Simulation summary

K₂Na₉LiAl₂As₆ (P1) / r²SCAN / E_form: -0.62 eV per atom
Sr₂AlRhO₆ (Fm3̄m) / r²SCAN / E_form: -2.42 eV per atom
YCrS₃ (Pnma) / r²SCAN / E_form: -1.72 eV per atom
Be2B2O5 (Cm) / r²SCAN / E_form: -2.68 eV per atom
CaY₆SbS₇ (F4̄3m) / r²SCAN / E_form: -2.19 eV per atom
Mg₃Ti₂AlB₁₂ (P6mm) / r²SCAN / E_form: -0.47 eV per atom
Ag (Cmcm) / r²SCAN / E_form: 0.02 eV per atom
NiAs-type NiS / r²SCAN / E_form: -0.49 eV per atom; vs expt.: formation enthalpy -92.8 kJ/mol (NiAs type, 298 K)
Cu3Ta2O8 (P-1) / r²SCAN+U / E_form: -2.08 eV per atom
La₂Th₃Sn₃B (P6₃/mcm) / r²SCAN / E_form: -0.69 eV per atom
CaYIr3Zn (R3m) / r²SCAN / E_form: -0.65 eV per atom
InGeAsSe (R3m) / r²SCAN+rVV10 / E_form: -0.31 eV per atom
MgTi₂N₃ (P3̄m1) / r²SCAN / E_form: -1.70 eV per atom
CdBe₃Se₄ (I4̄2m) / HSE06 / E_form: -0.83 eV per atom
Nb6ON (R-3) / r²SCAN / E_form: -0.86 eV per atom
Zr₂CdC (R3̄m) / GGA-PBEsol / E_form: -0.63 eV per atom
LaSn3P3 (C2/m) / HSE06 / E_form: -0.48 eV per atom
MgGa₆Al₅Nb₃O₂₄ (Cm) / r²SCAN / E_form: -2.70 eV per atom
PbZrTiSnO₆ (R3m) / r²SCAN / E_form: -2.58 eV per atom
Pa₂SbAs (R3̄m) / r²SCAN+rVV10 / E_form: -0.86 eV per atom
Ta2H3 (R-3c) / r²SCAN / E_form: -0.08 eV per atom
Ni₂FeF₆ (P4₂/mnm) / r²SCAN+U / E_form: -2.38 eV per atom
Sr₂AgN (Cmcm) / r²SCAN / E_form: -0.53 eV per atom
TmCuAsO (P4/nmm) / r²SCAN / E_form: -1.95 eV per atom
Sr3TeO6 (P21/c) / r²SCANh / E_form: -2.55 eV per atom
Ba3La2Ge2Se4 (R-3m) / r²SCAN+rVV10 / E_form: -1.92 eV per atom
WN₂ (P6₃/mmc) / r²SCAN / E_form: -0.36 eV per atom
CdZnGe₂As₄ (I4̄) / r²SCAN+rVV10 / E_form: -0.16 eV per atom
MgTi₅B₄N₄ (R3̄m) / r²SCAN / E_form: -1.41 eV per atom
AlGeSe (R3̄m) / r²SCAN+rVV10 / E_form: -0.58 eV per atom
ScTi₂B₂N₂ (P6̄m2) / r²SCAN / E_form: -1.61 eV per atom
ScSiS₃ (R3̄) / r²SCAN / E_form: -1.39 eV per atom